formula & space group & case & method & remark & work function [eV] \\
\hline
AuZr$_{8}$ (1 0 0) surface & I4/mmm & 9.5 Å film & r²SCAN & - & 3.42 \\
Ga$_{3}$NiRh$_{2}$Hf$_{3}$ (10$\bar{1}$0) surface & P$\bar{6}$2m & 12.3 Å film & PBEsol & - & 4.08 \\
GeC & P2/m & two-dimensional (2D) nanosheet, 3 layers & OFR2 & - & 4.32 \\
HfTaS3Se & No. 6 & 2D form, 3 layers thick & HSEsol & doubtful & 5.24 \\
Sn$_{6}$InCu$_{3}$Au$_{2}$ (11$\bar{2}$0) surface & R$\bar{3}$ & 7.5 Å film & PBEsol & - & 4.30 \\
BiPu (1 1 0) surface & Fm$\bar{3}$m & 8.9 Å film & LDA & not the ground state & 4.08 \\
Gd2Pd2In & P4/mbm & (100) surface, 3.8 Å film & HSE06 & - & 2.88 \\
GeSbTe$_{3}$ & - & As-for-Ge substitution (As$_{\mathrm{Ge}}$) in a sheet, 14.3% As & r²SCAN & doubtful & 5.02 \\
PtCoIr$_{2}$ (1 1 0) surface & P4mm & 3.8 Å film & r²SCAN & doubtful & 5.40 \\
Pt4CuSn & C2/m & (010) surface, 9.4 Å film & HSE06 & - & 5.27 \\
TaBSe & R-3m & sheet, 1 layer & v2-sregTM & doubtful & 4.83 \\
Cu$_{5}$PtSc$_{6}$ (0 1 0) surface & Cmmm & 6.8 Å film & HSE06 & - & 3.52 \\